Calculated properties

Crystal	Space group	System	Functional	Density of states within about 0.4 eV of the Fermi level [states/eV per atom]
V$_4$InAlC$_2$	P-6m2	point defect Al$_{V}$ (q = 0) (site 2 of 2), supercell size: 32 atoms	r²SCAN+SOC	0.558